PBEsol gives ordered Hf<sub>0.75</sub>Ti<sub>0.25</sub>O<sub>2</sub> in I-42m, #121 (at a pressure of 4 GPa) a ΔV/V of -1.842 %. PBE predicts that Ti<sub>2</sub>SnBa<sub>3</sub>O<sub>9</sub> in P4/mmm, #123 (at a pressure of 8 GPa) has a ΔV/V of -4.588 %. PBEsol gives ordered Sr<sub>0.5</sub>Ca<sub>0.5</sub>RuO<sub>3</sub> in P4/mmm, #123 (at a pressure of 4 GPa) a ΔV/V of -1.960 %. PBE gives Ca<sub>2</sub>SbTaO<sub>6</sub> in I4/m, #87 (at a pressure of 6 GPa) a ΔV/V of -4.209 %. PBE gives MoNbN<sub>2</sub> in P3m1, #156 (at a pressure of 2 GPa) a ΔV/V of -0.908 %. PBEsol gives Ta3SbO10 in P4mm (at 6 GPa) a ΔV/V of -4.201 %. PBE predicts that CaHfO2S in P4/mmm (at 9 GPa) has a ΔV/V of -6.563 %. PBE gives HgSiN<sub>2</sub> in P3m1, #156 (at a pressure of 7.5 GPa) a ΔV/V of -4.819 %. PBEsol gives CSi<sub>7</sub> in P3m1, #156 (at a pressure of 3 GPa) a ΔV/V of -2.835 %. PBEsol predicts that Sr2GeMnO6 in P-3m1 (at 6 GPa) (remark: not the ground state) has a ΔV/V of -5.493 %. r²SCAN gives AlScBi<sub>2</sub>O<sub>6</sub> in P4/mmm, #123 (at a pressure of 4 GPa) a ΔV/V of -2.072 %. PBEsol gives ZnGe<sub>4</sub>S<sub>5</sub> in I4/mmm, #139 (at a pressure of 6 GPa) a ΔV/V of -7.351 %. rev-vdW-DF2 predicts that SnCdO2 in P4mm (at 3 GPa) has a ΔV/V of -6.370 %. PBEsol predicts that TaSbO<sub>5</sub> in I4mm, #107 (at a pressure of 2.5 GPa) has a ΔV/V of -2.007 %. PBE gives CuAgCl<sub>2</sub> in R3m, #160 (at a pressure of 6 GPa) a ΔV/V of -13.93 %. PBE predicts that VTaSe<sub>5</sub> in I4mm, #107 (at a pressure of 2 GPa) has a ΔV/V of -5.362 %. PBE+D3(BJ) predicts that W3MoSe8 in P-6m2 (at 4 GPa) has a ΔV/V of -5.882 %. PBE gives HfBaH<sub>6</sub> in R-3m, #166 (at a pressure of 6 GPa) a ΔV/V of -6.383 %. PBE predicts that InCdScO<sub>4</sub> in R3m, #160 (at a pressure of 3 GPa) has a ΔV/V of -2.136 %. r²SCAN gives Sr2HfNbO6 in P4/mmm (at 3 GPa) a ΔV/V of -1.591 %. PBE+D3(BJ) gives ZnSnO<sub>2</sub> in P4mm, #99 (at a pressure of 4 GPa) a ΔV/V of -10.14 %. PBE predicts that InGaAl2N4 in P-42m (at 2.5 GPa) has a ΔV/V of -1.425 %. PBEsol predicts that SnSi<sub>4</sub>C<sub>3</sub>Ge<sub>2</sub> in R3m, #160 (at a pressure of 4.5 GPa) has a ΔV/V of -3.648 %. PBEsol predicts that HgSiBi<sub>2</sub> in P3m1, #156 (at a pressure of 1.5 GPa) has a ΔV/V of -3.413 %.